Calculated properties

Compound; Symmetry; Case; Functional; Calculated band gap Eg [eV]
BaFeSeO6; C2; spins up-down-up-down; DFT-PBEsol; 0.31